gas-phase dissociative ionization e⁻ + Ru(acac)2(cod) → Ru(acac)(cod)⁺ + acac + 2 e⁻, acac: acetylacetonato, cod: 1,5-cyclooctadiene | PBE0-D3(BJ)//ωB97X-D3(BJ) (remark: not checked against measurements) | thermochemical threshold energy at 0 K: 9.11 eV
hydrogenated amorphous silicon carbonitride (SiCN:H) with 21% H (modelled as Si46N32C26H28), one H2O molecule, at one cell's bottleneck, in a ring of 8 Si, 4 C and 4 N atoms, centred 1.68 Å from the nearest atom of the undisturbed glass, closest contact H to N 1.52 Å | transition-state theory on r2SCAN+rVV10 (remark: not checked against measurements; the glass is a bond-switching model; may hold only below about 10^1 Pa; for the intact gas, which may also react with the glass; uncertain by an order of magnitude or more; a real film may be far more permeable) | log10 of the permeability in mol/(m s Pa) (that cell's, dilute gas, 25 °C): -27.1